DFT results

Task: estimate the DFT-r2SCAN result for monoclinic Nb4Ge3 (P2/m, #10).
Answer: volume 16.6 Å³ per atom

Task: estimate the r2SCANh result for MgBeS2 (P3m1).
Answer: volume 16.8 Å³ per atom

Q: What does r2SCAN+rVV10 give for trigonal B2OS2 (P-3m1, #164) (spin-paired calculation)?
A: The volume is 12.9 Å³ per atom.

Q: What does DFT-r2SCAN give for orthorhombic RbV2F6 (Imma, #74)?
A: The volume is 15.6 Å³ per atom.

Q: What does r2SCAN+U+rVV10 give for monoclinic Pb3TiO4 (Pm, #6)?
A: The volume is 17.0 Å³ per atom.

Q: What does r2SCAN+rVV10 give for monoclinic Zn2Sn2As3P (C2, #5)?
A: The volume is 24.3 Å³ per atom.

Task: estimate the DFT-r2SCAN result for orthorhombic FeTa3N6 (Pnma, #62).
Answer: volume 11.7 Å³ per atom

Q: What does DFT-r2SCAN give for orthorhombic Hf2TiN4 (Pnma, #62)?
A: The volume is 11.4 Å³ per atom.